Calculated properties

When Co₅AgPd (space group P2₁/m, monoclinic) is calculated with r2SCAN+rVV10 (remark: doubtful: it includes the strain energy of another functional's geometry), the ΔH_f is 0.19 eV/atom.
We ran WC on the (101̄0) facet of Mg₂Zn (space group P6̄2m, hexagonal) (18.5 Å thick film) and found that its work function is 3.02 eV.
We ran PET-OMat-S+D3(BJ) (machine-learned potential) on LaYV₂O₈ (space group I4̄m2, tetragonal) and found that its mean atomic volume is 14.4 Å^3/atom.
We ran HSE06@PBE on a nanosheet of PbCdBr₄ (space group P2/m, monoclinic) (number of layers: 1) and found that its calculated bandgap energy is 3.81 eV.